Simulation summary

| compound | symmetry | system | method | remark | result |
|---|---|---|---|---|---|
| surface reaction BF₂_ads → BF_ads + F_ads on Mo(321) with 23.4 × 10¹⁴ cm⁻² of preadsorbed B | - | A = 1.11 nm² | harmonic transition-state theory on RPBE//rev-vdW-DF2 | the surface itself rearranges; the layer rearranges into a lower form than its reference; the layer has a lower arrangement that the search missed; the barrier may be too high, as the path starts above the reactants' lowest state | log10 of the backward rate constant in s⁻¹ (300 °C, per site at unit coverages) 7.0 |
| MoCo₂B₄ | Immm, #71 | crystal structure from r²SCAN, cell edges a, b, c in order of increasing length | LAK | - | mean Fermi velocity 4.62 ×10⁵ m/s |
| unsupported (1̄01) nanosheet comprising 8 cationic layers of m-HfO₂ (P21/c) | - | HCl uptake: 3 per 35 Å² per face | r²SCAN+rVV10 | not checked against measurements; some molecules are loosely bound and turn easily; sensitive to the arrangement of H | magnitude of the difference between its faces' vacuum levels 0.00 eV; change in ionisation energy from the bare film (from the bulk band edge, mean of both faces) 0.95 eV |
| intermediate of the gas-phase ligand exchange Ir(acac)(CO)2 + BCl3 → IrCl(CO)2 + BCl2OC(CH3)(CHC(CH3)(O)) | - | singlet, with both the old and the new bonds; acac: acetylacetonate | ωB97M-V//ωB97X-D3(BJ) | not checked against measurements | enthalpy at 298 K relative to the separated reactants -23.5 kJ/mol |
| a free-standing (100) film of 8 cation layers cut from brookite (Pbca) TiO2 | - | indexed on a 9.2 × 5.4 × 5.1 Å cell, bare | HSE06 on r²SCAN+rVV10 geometries | not checked against measurements | surface energy (mean of both faces) 0.98 J/m²; magnitude of the difference between its faces' vacuum levels 0.02 eV |
| *CH₃NC + *O → *CH₂NC + *OH on Co(0001) | - | - | rev-vdW-DF2 | - | C-H distance in the transition state (breaking bond) 1.51 Å; H-O distance in the transition state (forming bond) 1.14 Å; magnitude of the transition state's imaginary frequency (rigid slab) 1125 cm-1; net Bader charge on the adsorbate in the transition state -1.26 e; zero-point correction to the forward barrier -0.13 eV |
| clean (110) surface of tungsten | - | reaction Hf(NMe2)4 → C8H23HfN4* + H* (by C-H scission; Hf(NMe2)4 = tetrakis(dimethylamido)hafnium) at a full inhibitor layer of acetylacetone (enol) (bound by Hacac → C5H7O2* + ½ H2; 2.7 per nm²), supercell area of 1.48 nm² | r²SCAN+rVV10 | not checked against measurements; an unconfirmed saddle | transition-state energy (relative to the separated reactants) 0.99 eV; activation barrier (from the adsorbed state) 1.78 eV; shift of the transition-state energy by the inhibitor (inhibited less uninhibited surface, each at its best site) 4.61 eV |
| adlayer of cymene on Ru(10-11) | - | 1.59 nm² cell, cymene: p-cymene | rev-vdW-DF2 | at best metastable in rev-vdW-DF2; a forced packing, past saturation | work function (3.2 per nm²) 3.38 eV; mean Bader charge per adsorbate (3.2 per nm²) -0.62 e; work function (3.8 per nm²) 3.30 eV; mean Bader charge per adsorbate (3.8 per nm²) -0.59 e |
| the reaction CH3CHCHC* → CH3CCHC* + H* on Al/Ir-terminated IrAl(110) | - | - | optB88-vdW//rev-vdW-DF2 | the same calculation in rev-vdW-DF2 missed its lab check | activation barrier from the adsorbed reactant 1.01 eV |
| phi-AgIn₂ | - | relaxed using the r2SCAN functional | r²SCAN with spin–orbit coupling + Boltzmann transport with a constant relaxation time | the same calculation in r2SCAN missed its lab check on Hall coefficients for a constant mean free path; the mean Hall coefficient's sign depends on the scattering that is assumed | ordinary weak-field Hall coefficient at 295 K (negative if electron-like) (field along a) -0.475 ×10⁻¹⁰ m³/C; ordinary weak-field Hall coefficient at 295 K (negative if electron-like) (field along c) -1.23 ×10⁻¹⁰ m³/C; ordinary weak-field Hall coefficient at 295 K (negative if electron-like) (averaged over directions) -0.726 ×10⁻¹⁰ m³/C |
| wurtzite GaN doped with 8.33% Y on the cation sites | - | (0001) film, -2% biaxial strain, one Ga₄₄Y₄N₄₈ SQS, single-domain | DFT-LDA | not checked against measurements | elastic constant C11 348 GPa; elastic constant C12 163 GPa; elastic constant C13 125 GPa; elastic constant C33 374 GPa; elastic constant C44 78 GPa |
| amorphous In-Ga-Zn oxide (In:Ga:Zn = 4:2:3) | - | In atom (bonded to 6 O; 3.56 Å from the defect) at interstitial H (charge -1; as H on metal; nearest metals In at 1.8 Å, Zn at 1.8 Å, Ga at 2.8 Å, In at 2.9 Å and Zn at 3.0 Å) | HSE06 on r²SCAN geometries | such values missed their lab check, which had only other elements; a learned potential made the glass; usually not the lowest form at this charge | quadrupole coupling C_Q of ¹¹⁵In -175 MHz |
| HF₂⁻-mediated Si–Si scission of Si(GeH₃)(SiH₃)(OH)-SiH₃ (a cluster representing SiGe) in aqueous medium | - | 3 added explicit waters, c(etchant) = 1 mol/L, along the associative path | PBE0-D3(BJ)/SMD//B3LYP-D4 | this method missed its lab check; the change with temperature is unreliable; rough, as its top isn't a saddle | log10 of the Eyring rate per bond in s⁻¹ (80 °C, 1 mol/L of etchant) -0.4 |
| polar Pca2₁ phase of HfO₂ with 3.12 cat.% Gd and 3.12 cat.% Nb | - | zero stress, one Hf₃₀GdNbO₆₄ special quasirandom structure (SQS) | DFT (PBEsol) | not checked against measurements | mean optical permittivity 5.19 |
| interstitial H atom in the vicinity of the a-HfO₂/a-Al₂O₃ interface | - | d = 1.4 Å from interface 2 into a-Al₂O₃, bonding: 1 O (q = +1), 2 Hf (q = -1) | hybrid DFT (HSE06) | one site in one model; the H stays a proton, with its electrons on the stack's own atoms | net spin moment (charge state 0) 1 μB; length of the H atom's shortest bond, to O (charge state 0) 0.987 Å; intrinsic atomic orbital (IAO) charge of the H atom (charge state 0) 0.38 e; largest Hirshfeld spin of one atom, on Hf (charge state 0) 0.47 μB |
| clean C54-TiSi₂(001) | - | surface Ti atom (bonded to 8 Si, and to Cl of the adsorbate; level with the adsorbate-free surface's top heavy atom; one of 2 alike) beside intact adsorbed SiCl4, at a coverage of 0.64/nm² | r²SCAN ΔSCF on r²SCAN+rVV10 geometries | its lab check passed, but had no case like this; the thin slab distorts; the surface is metastable, as it has a lower form; its calibration, in a metal, may not carry over; at best metastable, as a reacted form is lower | core-level Ti 2p3/2 binding energy (from the Fermi level, calibrated to one measured line) 453.81 eV |
| amorphous In-Ga-Zn-O (In:Ga:Zn = 2:2:1) | - | O atom (bonded to 2 In, 1 Ga and 1 Zn at 1.93 to 2.15 Å), defect-free, melt-quenched sample 3 | DFT (r2SCAN) | such values missed their lab check; a learned potential made the glass | quadrupole coupling C_Q of ¹⁷O 2.71 MHz; field-gradient asymmetry η 0.46 |
| atomic O adlayer on Al-terminated Al₃Ta(110) | - | A = 1.4 nm² | rev-vdW-DF2 | not checked against measurements; the surface itself rearranges; may be far too high, as forms that rebuild the surface were set aside | mean formation energy per adsorbate (21.5 per nm², against O2(g)) -4.20 eV |
| B20 RhSi | P213 | r2SCAN structure | PBEsol + Boltzmann transport with a constant mean free path | not checked against measurements | transverse orbital magnetoresistance Δρ/ρ (averaged over three axes, with field times mean free path at 100 T nm) 1.8 %; transverse orbital magnetoresistance Δρ/ρ (averaged over three axes, with field times mean free path at 1000 T nm) 67 %; longitudinal orbital magnetoresistance Δρ/ρ (averaged over three axes, with field times mean free path at 100 T nm) 0.35 %; longitudinal orbital magnetoresistance Δρ/ρ (averaged over three axes, with field times mean free path at 1000 T nm) 5.9 % |
| one Au atom on a free-standing 1H-MoTe₂ sheet with an O impurity on one Te site of the upper surface | - | where the adatom comes to rest after approaching the upper face | r²SCAN+rVV10 | this method missed its lab check | height above the sheet's mid-plane 3.69 Å |
| AlF₃(ads) on clean Cu(111) | - | 1.14 intact molecules per nm² | r²SCAN+rVV10 | - | shortest bond from adsorbate Al to surface Cu 2.52 Å; shortest bond from adsorbate F to surface Cu 2.27 Å; largest change in Al-F bond length on adsorption 0.068 Å |
| TiC | Fm3̄m, #225 | neutral carbon vacancy | DFT (r2SCAN) | not checked against measurements | formation energy (against diamond) 0.80 eV |
| Rh/InSe monolayer with one upper-face Se monovacancy (one Rh atom, no substrate) | - | where the adatom comes to rest after approaching the upper face | r²SCAN+rVV10 | this method missed its lab check | height above the sheet's mid-plane 2.69 Å |
| H-terminated InP(001)-(2×2) | - | reaction AsH3(g) + H* → AsH2* + H2(g) (exchange with a surface group; the molecule's H atom bonds to the surface group's H atom, and the rest of the molecule stays on the surface) at a surface P atom, 1.39 nm² periodic cell with one H atom on every dimer | r²SCAN+rVV10 | not checked against measurements | activation barrier (from the adsorbed state) 1.46 eV; transition-state energy (relative to the separated reactants) 1.11 eV; reverse barrier (from the adsorbed products) 0.81 eV; overall barrier (largest rise from any state to a later one, desorption included) 1.46 eV |
| near-interface Si dangling bond with three O neighbours in SiO₂/Si(110) (model 2) | - | 3.5 Å into the amorphous SiO2 from interface 1, total charge 0, reaction: Si• + H2 → Si-H + H | r²SCAN + harmonic transition-state theory | one path at one site in one model; only H's modes are counted; no tunnelling; the same calculation in HSE06 missed its lab check | kinetic isotope effect on the forward rate, hydrogen over deuterium (at 125 °C) 4.4; kinetic isotope effect on the forward rate, hydrogen over deuterium (at 400 °C) 2.8; kinetic isotope effect on the reverse rate, hydrogen over deuterium (at 125 °C) 2.0; kinetic isotope effect on the reverse rate, hydrogen over deuterium (at 400 °C) 1.7 |
| nitrogen adatom on the silicon-terminated CoSi₂(111) surface | - | - | rev-vdW-DF2 | the surface itself rearranges | shortest bond from adsorbate N to surface Si 1.71 Å; shortest bond from adsorbate N to surface Co 1.86 Å |
| H2S adsorbed on α-quartz SiO2(10-10) with 7.6 vicinal silanols per nm² | - | coverage 0.76 per nm², intact | r²SCAN+rVV10 | - | net Bader charge on the adsorbate 0.06 e; vacuum level shift on adsorption -0.09 eV |
| an isolated pair of neutral Ne and Al atoms | - | lowest electronic state found, relative to the separate atoms | scalar-relativistic ωB97M-V | not checked against measurements | interaction energy (0.1 Å apart) 9784.8 eV; interaction energy (0.15 Å apart) 5087.2 eV; interaction energy (0.2 Å apart) 3061.1 eV; interaction energy (0.25 Å apart) 1958.7 eV; interaction energy (0.3 Å apart) 1299.5 eV; interaction energy (0.35 Å apart) 892.4 eV |
| C in place of one Ti atom 0.2 Å below the TiN(100) surface | - | relaxed C position: off-site | rev-vdW-DF2 | this method missed its lab check on pure metals; a host atom moved far off its site | substitution energy (C taken from gaseous CH4 minus 2 H2, Ti returned to solid Ti) 6.53 eV |
| an adlayer of C2H5 on Al-terminated γ-TiAl(110) | - | 1.37 nm² cell | optB88-vdW//rev-vdW-DF2 | not checked against measurements; the surface itself rearranges | mean formation energy per adsorbate (2.2 per nm², against CH4(g) and H2(g)) 1.13 eV; mean formation energy per adsorbate (2.9 per nm², against CH4(g) and H2(g)) 1.09 eV; mean formation energy per adsorbate (3.7 per nm², against CH4(g) and H2(g)) 1.08 eV; mean formation energy per adsorbate (4.4 per nm², against CH4(g) and H2(g)) 1.08 eV; mean formation energy per adsorbate (5.1 per nm², against CH4(g) and H2(g)) 1.09 eV; mean formation energy per adsorbate (5.8 per nm², against CH4(g) and H2(g)) 1.12 eV |
| carbon-doped oxide (SiCOH) with one CH3 for every three Si (amorphous Si₃₀C₁₀O₅₅H₃₀ model) | - | one CO2 molecule, static structure, most stable location in one simulation box, center-to-nearest-atom distance in undisturbed glass: 3 Å, shortest contact: O···H 2.72 Å | r²SCAN+rVV10 | the glass is a bond-switching model | harmonic wavenumber of the guest with the glass held still (highest mode) 2410 cm-1; harmonic wavenumber of the guest with the glass held still (2nd highest mode) 1350 cm-1; harmonic wavenumber of the guest with the glass held still (3rd highest mode) 640 cm-1; harmonic wavenumber of the guest with the glass held still (4th highest mode) 630 cm-1; harmonic wavenumber of the guest with the glass held still (5th highest mode) 100 cm-1; harmonic wavenumber of the guest with the glass held still (6th highest mode) 80 cm-1 |
| monoclinic ZrO2 | P21/c | Ca on Zr's site, net spin 0 μB at charge 0 and 1 μB at charge -1 | HISS | one charge is never the lowest (negative U); from an extrapolated curve; such values missed their lab check | relaxation energy (charge 0, from the geometry of charge -1) 3.66 eV |